{"formula": "GaP (gallium monophosphide)", "case": "substitutional Sb impurity at the Ga site, charge -1, spin 1/2, about C3v symmetry, nucleus: P with 3 Ga at 2.33 to 2.34 Å, 2.99 Å from the atom with the most spin", "xc": "r²SCAN on HSE06 geometries", "remark": "the isotropic part lacks core polarization", "isotropic ³¹P hyperfine coupling constant [MHz]": 592, "anisotropic part of the ³¹P hyperfine tensor, (A∥ − a_iso)/2 [MHz]": 29.0}
{"formula": "HfSiO4 (hafnium(IV) silicate)", "sg": "I4_1/amd, tetragonal", "case": "P–La defect pair (P_Si–La_Hf), charge -1, spin 1/2, about C1 symmetry, nucleus: P with 4 O at 1.58 to 1.68 Å, part of the defect and with the most spin", "xc": "PBEsol on HSE06 geometries", "remark": "this charge is never the stable one; the isotropic part lacks core polarization; in a test radical the isotropic part was over 25% off the all-electron value", "isotropic ³¹P hyperfine coupling constant [MHz]": 2602, "anisotropic part of the ³¹P hyperfine tensor, (A∥ − a_iso)/2 [MHz]": 118}
{"formula": "InP (indium monophosphide)", "case": "substitutional Ge impurity at the P site, charge 0, spin 1/2, about C1 symmetry, nucleus: P with 4 In at 2.55 to 2.58 Å, 4.13 Å from the atom with the most spin", "xc": "PBEsol on HSE06 geometries", "remark": "sensitive to the k-mesh; the isotropic part lacks core polarization; in a test radical the isotropic part was over 25% off the all-electron value", "isotropic ³¹P hyperfine coupling constant [MHz]": 15.8, "anisotropic part of the ³¹P hyperfine tensor, (A∥ − a_iso)/2 [MHz]": 14.3}
{"formula": "alpha-quartz silicon(IV) oxide", "case": "Sn–P defect pair (Sn_Si–P_Si), charge 0, spin 1/2, about C1 symmetry, nucleus: P with 4 O at 1.49 to 1.55 Å, part of the defect, 3.19 Å from the atom with the most spin", "xc": "DFT-HSE06", "remark": "the isotropic part lacks core polarization", "isotropic ³¹P hyperfine coupling constant [MHz]": -0.58, "anisotropic part of the ³¹P hyperfine tensor, (A∥ − a_iso)/2 [MHz]": 3.14}